DFT results

| compound | system | functional | remark | result |
|---|---|---|---|---|
| monoclinic HfO2 | nearest-neighbor W_Hf–V_O pair, occupying the O(3 Hf, mean 2.08 Å) site, net magnetization 2 μB in charge state +2 and 1 μB in charge state +1, metastable configuration in charge states +2 and +1 | HISS | such barriers missed their lab check, and real ones can be far lower | activation barrier for capture of an electron at charge +2, Marcus model 0.51 eV |
| monoclinic ZrO2 | Ce_Zr defect | DFT (r2SCAN) | this charge state isn't settled | Bader charge on Ce for defect charge state q = +2 2.40 e |